DFT results

Q: What does r2SCAN give for La2Au4Ga3Si in #115?
A: The cell length a is 4.465 Å and the unit-cell parameter c is 10.32 Å.

Q: What does PBEsol give for Ca substituting for Mg in MgCe2Si2 in P4/mbm (1 in 6)?
A: The cell length a is 7.282 Å, the unit-cell parameter c is 4.253 Å, the average nearest-neighbor distance at the 4-coordinate dopant site is 2.947 Å and the change in cell volume per atom is 1.574 %.

Q: What does PBEsol give for a Pd(Li) center (3-fold site) in anticotunnite Li2O (6.25% Pd-doped)?
A: The cell length a is 5.195 Å, the b lattice parameter is 3.093 Å, the unit-cell parameter c is 6.096 Å, the average nearest-neighbor distance at the 3-coordinate dopant site is 2.238 Å and the change in cell volume per atom is 6.973 %.

Task: estimate the r2SCAN result for Cl substituting for O (next to 2 Bi and 1 In) in InBiO4 in P2/c (1 in 16).
Answer: cell length a 5.028 Å, b lattice parameter 6.003 Å, unit-cell parameter c 5.503 Å, average nearest-neighbor distance at the 3-coordinate dopant site 2.555 Å and change in cell volume per atom 5.860 %

Q: What does r2SCAN give for In substituting for Cd (site 2 of 2) in Cd2HgS3 in P3m1 (12.5% In)?
A: The cell length a is 4.196 Å, the unit-cell parameter c is 10.25 Å, the average nearest-neighbor distance at the 4-coordinate dopant site is 2.526 Å and the change in cell volume per atom is 1.380 %.

Q: What does r2SCAN give for an Au(Ag) center (site 2 of 2) in Ag3PSe4 in #31 (1 of 12 replaced)?
A: The cell length a is 8.005 Å, the b lattice parameter is 7.274 Å, the unit-cell parameter c is 6.767 Å, the average nearest-neighbor distance at the 6-coordinate dopant site is 2.904 Å and the change in cell volume per atom is 1.025 %.

Task: estimate the r2SCAN+D3(BJ) result for a P(Te) center (site 4 of 4) in Hf4PtSe6Te4 in #156 (25% P-doped).
Answer: cell length a 3.810 Å, unit-cell parameter c 30.55 Å, average nearest-neighbor distance at the 3-coordinate dopant site 2.579 Å and change in cell volume per atom -4.315 %

Task: estimate the r2SCAN result for a Sn(Ge) center (site 2 of 5) in Si6CGe5 in #6 (1 of 20 replaced).
Answer: cell length a 6.583 Å, b lattice parameter 3.807 Å, unit-cell parameter c 9.298 Å, average nearest-neighbor distance at the 4-coordinate dopant site 2.521 Å and change in cell volume per atom 1.143 %

Q: What does PBEsol give for AlB2-type VB2?
A: The cell length a is 2.981 Å and the unit-cell parameter c is 2.988 Å.
In experiments on it, a = 2.998 Å.

Task: estimate the PBEsol result for an Al(Ga) center in D019 PuGa3 (1 of 18 replaced) (remark: not the ground state).
Answer: cell length a 6.132 Å, unit-cell parameter c 4.554 Å, average nearest-neighbor distance at the 12-coordinate dopant site 2.955 Å and change in cell volume per atom 0.065 %

Q: What does r2SCAN give for a Sb(Al) center (6-fold site) in delta-Al3Ni2 (1 of 18 replaced)?
A: The cell length a is 4.034 Å, the unit-cell parameter c is 4.885 Å, the average nearest-neighbor distance at the 6-coordinate dopant site is 2.477 Å and the change in cell volume per atom is 1.902 %.

Task: estimate the r2SCAN result for Cd substituting for Al (14-fold site) in LaCu4Al8 in C2/m (1 in 16).
Answer: cell length a 10.28 Å, b lattice parameter 8.882 Å, unit-cell parameter c 5.165 Å, average nearest-neighbor distance at the 14-coordinate dopant site 2.938 Å and change in cell volume per atom 1.326 %